Simulation summary

Compound & Case & Functional & Remark & E$_{mix}$ (reference: Sb$_4$Se$_3$Te$_3$ and Sb$_4$Se$_3$S$_3$ sheets of the same type) [meV atom⁻¹] \\
\hline
SSb$_8$Se$_6$Te$_5$ & isolated sheet & PBE & doubtful: it includes the strain energy of another functional's geometry & 4.045 \\
S$_3$Sb$_8$Se$_6$Te$_3$ & isolated sheet & PBEsol+D3(BJ) & doubtful: it includes the strain energy of another functional's geometry & 8.988 \\